With r2SCAN meta-GGA, we obtain for Sr₂Rh₅Ge₄ (Fmmm) a principal component of the electric field gradient at the strontium site of 4.83 ×10²¹ V/m², a Sr quadrupolar asymmetry parameter η_Q of 0.76, an absolute value of eQV_zz/h at the strontium nucleus of 35.6 MHz, a Sr NQR frequency ν_NQR (highest line) of 5.65 MHz, a principal component of the electric field gradient at the germanium site of -10.4 ×10²¹ V/m² and a Ge quadrupolar asymmetry parameter η_Q of 0.72. Calculations on BaLaMnSnO₆ (Cm) with r2SCAN+U yield a principal component of the electric field gradient at the tin site of -10.3 ×10²¹ V/m² and a Sn quadrupolar asymmetry parameter η_Q of 0.18.